Computed values

PET-OMat-S (machine-learned potential) predicts that Al at the Zn position in Zn2IrSr (space group P63/mmc) (site fraction 1/16) has an energy of substitution of -0.82 eV.
HSE predicts that Ge at the P position (next to 4 In) in GaIn5P4As2 (space group P-4m2) (site fraction 1/8) (remark: doubtful: it includes the strain energy of another functional's geometry) has an energy of substitution of 1.71 eV.
HSE gives Pt at the Ni position in Ga5Ni (space group I4/mcm) (site fraction 1/4) an energy of substitution of -1.06 eV.
BEEF-vdW predicts that S at the B position in AlB2-type MgB2 (space group P6/mmm) (site fraction 1/48) (remark: doubtful: it includes the strain energy of another functional's geometry) has an energy of substitution of 0.07 eV.